DFT results

Compound, Symmetry, Theory, Result
Ti₈C₅, R3̄m, r2SCAN, highest mode slope 4.4 cm-1/GPa; highest mode Gruneisen parameter 1.13; least Gruneisen parameter of modes from 50 cm-1 0.59; bulk modulus 179 GPa
Rb₆OBr₄, R3̄c, r2SCAN+rVV10, highest mode slope 9.6 cm-1/GPa; highest mode Gruneisen parameter 0.53; least Gruneisen parameter of modes from 50 cm-1 0.1; bulk modulus 15 GPa
Y₅Ge₃, P6₃/mcm, r2SCAN, highest mode slope 4.4 cm-1/GPa; highest mode Gruneisen parameter 1.52; least Gruneisen parameter of modes from 50 cm-1 0.7; bulk modulus 73 GPa
TbNiIn, P6̄2m, r2SCAN, highest mode slope 4.4 cm-1/GPa; highest mode Gruneisen parameter 2.08; least Gruneisen parameter of modes from 50 cm-1 1.2; bulk modulus 93 GPa
chromium dihydride (CrH₂), I4/mmm, r2SCAN, highest mode slope 13.4 cm-1/GPa; highest mode Gruneisen parameter 1.15; bulk modulus 100 GPa
V₃GaC, Cmcm, r2SCAN, highest mode slope 3.5 cm-1/GPa; highest mode Gruneisen parameter 0.96; least Gruneisen parameter of modes from 50 cm-1 -0.1; bulk modulus 191 GPa
CaTiN₂, Pmmn, r2SCAN, highest mode slope 5.0 cm-1/GPa; highest mode Gruneisen parameter 0.71; least Gruneisen parameter of modes from 50 cm-1 -2.93; bulk modulus 121 GPa
CaRu₂As₂, I4/mmm, r2SCAN, highest mode slope 3.2 cm-1/GPa; highest mode Gruneisen parameter 1.10; least Gruneisen parameter of modes from 50 cm-1 0.8; bulk modulus 96 GPa
SrNb₅O₈, P4/m, r2SCAN, highest mode slope 5.2 cm-1/GPa; highest mode Gruneisen parameter 1.62; least Gruneisen parameter of modes from 50 cm-1 -0.12; bulk modulus 185 GPa
HfMo2, Fd-3m, r2SCAN, highest mode slope 3.4 cm-1/GPa; highest mode Gruneisen parameter 2.09; least Gruneisen parameter of modes from 50 cm-1 0.27; bulk modulus 205 GPa
SrZn₂Sb₂, P3̄m1, r2SCAN+rVV10, highest mode slope 5.7 cm-1/GPa; highest mode Gruneisen parameter 1.64; least Gruneisen parameter of modes from 50 cm-1 1.2; bulk modulus 50 GPa
Pd3Si, Pnma, r2SCAN, highest mode slope 3.0 cm-1/GPa; highest mode Gruneisen parameter 1.32; least Gruneisen parameter of modes from 50 cm-1 1.0; bulk modulus 173 GPa
A15 V₃Pd, Pm3̄n, r2SCAN, highest mode slope 2.5 cm-1/GPa; highest mode Gruneisen parameter 1.52; bulk modulus 183 GPa
NdNbO4, C2/c, r2SCAN, highest mode slope 2.4 cm-1/GPa; highest mode Gruneisen parameter 0.35; bulk modulus 116 GPa
NiCr2S4, C2/m, r2SCAN, highest mode slope 4.7 cm-1/GPa; highest mode Gruneisen parameter 0.99; least Gruneisen parameter of modes from 50 cm-1 0.4; bulk modulus 80 GPa
tribarium tungstate (Ba₃WO₆), C2/m, r2SCAN, highest mode slope 6.3 cm-1/GPa; highest mode Gruneisen parameter 0.80; least Gruneisen parameter of modes from 50 cm-1 -0.1; bulk modulus 100 GPa